Calculated properties

| Compound | Symmetry | Case | Functional | Theoretical band gap [eV] |
|---|---|---|---|---|
| rhombohedral Sc$_2$Pt$_8$SnSb | R3m, no. 160 | at a pressure of 3 GPa | r2SCAN+rVV10 | 0.00 |
| rhombohedral InBAs$_2$ | R3, no. 146 | - | LDA | 0.00 |